When hexagonal Fe13YTm2B2 [P6/mmm] is calculated with GGA-PBE (remark: 4f levels left out), the computed band gap on the k-point mesh, which may exceed the true gap (0 if below 0.1 eV) is 0.00 eV.